Task: estimate the HSE result for cubic CsPbBr3 (space group Pm-3m, No. 221).
Answer: calculated E_g^dir 2.308 eV and energy relative to the Pnma phase 12.39 meV atom⁻¹

Task: estimate the CAM-B3LYP result for BeHgZn2Se4 (space group R3m, No. 160) (on the lattice of BeHgZn2S4).
Answer: calculated E_g^dir 4.931 eV

Task: estimate the GGA-PBEsol result for TaNb2BiO10 (space group Cm) (at 8 GPa).
Answer: calculated E_g^dir 1.379 eV

Q: What does mBJ give for CO (space group Pnma, No. 62) (at 0.5 GPa)?
A: The calculated E_g^dir is 7.955 eV.

Measurements on TiO2 (Pbca) find a band gap of 3.2 eV (brookite, approximate).
Task: estimate the mBJ result for brookite TiO2.
Answer: calculated E_g^dir 3.223 eV

Q: What does HSE give for Cs3Rb2CuBiSb (space group R3m, No. 160) (at 6 GPa)?
A: The calculated E_g^dir is 1.894 eV and the hole eff. mass (directional harmonic avg.) is 0.900 m₀.

Task: estimate the HSE result for GaAl4AsSb4 (space group Imm2, No. 44).
Answer: calculated E_g^dir 1.322 eV

Task: estimate the revTPSS result for BaSc2HfO6 (space group P4/mmm).
Answer: calculated E_g^dir 1.613 eV

Q: What does HSE06+D3(BJ) give for C11H20N2O3 (space group P1, No. 1)?
A: The calculated E_g^dir is 6.461 eV.

Q: What does B1WC give for KO (space group Cmce, No. 64) (+1.5% uniaxial strain along [100], other dimensions held)?
A: The calculated E_g^dir is 3.881 eV.

Task: estimate the DFT-LDA result for Ni2In-type SrF2.
Answer: calculated E_g^dir 6.292 eV

Q: What does DD-r2SCANH give for LiAgBa2Te2F2 (space group P-4m2, No. 115) (on the lattice of LiAgPb2Te2F2)?
A: The calculated E_g^dir is 3.372 eV.

Q: What does SOGGA give for CdZn5S6 (space group R3, No. 146) (+3% uniaxial strain along [11-20])?
A: The calculated E_g^dir is 1.656 eV.

Q: What does RS-DDH give for CF4 (space group C2/c, No. 15) (at 8 GPa)?
A: The calculated E_g^dir is 16.84 eV.

Q: What does HSE give for Ba4CaTe5 (space group R-3m, No. 166) (+3% biaxial strain in the (0001) plane)?
A: The calculated E_g^dir is 2.753 eV, the E_strained − E_unstrained is 11.22 meV atom⁻¹ and the half-trace of the in-plane stress tensor (compression negative) is 1.400 GPa.

Task: estimate the r2SCAN+D3(BJ) result for C7H5Br2NO2 (space group P-1, No. 2) (+1% uniaxial strain along [010]).
Answer: calculated E_g^dir 2.962 eV